Computed values

Compound  Symmetry  System  Functional  Incompressibility [GPa]
CaAgAs  P63/mmc, hexagonal  constrained to the SrAgAs lattice  MACE-MPA-0 (machine-learned potential)  31